[PET-OMat-S (machine-learned potential)] Mn6Co5Pt (space group Immm), neutral missing Co atom (site 2 of 3), 24-atom cell, μi = μi(pure element): defect formation enthalpy ΔHf = 1.63 eV